Computed values

compound & system & theory & remark & computed mean energy of the Ge p level in the gap (above the valence band edge) [eV] & computed bottom of the Ge p level in the gap (above the valence band edge) [eV] & computed top of the Ge p level in the gap (above the valence band edge) [eV] & filling of the Ge p level in the gap [%] & share on Ge of the Ge p level in the gap [%] \\
\hline
SiC (polytype 4H, P63mc) with 7.6×10²⁰ cm⁻³ of Ge impurities at 1.56% occupancy of the C sublattice & neutral dopant in a periodic supercell, quasi-cubic site with 4 Si neighbors, undoped r2SCAN lattice parameters, 3m site symmetry, without SOC & LAK on r2SCAN geometries & not checked against measurements; another form is close in energy, and other methods may prefer it; the valence band edge is ill-defined & 0.020 & -0.08 & 0.20 & 100 & 27 \\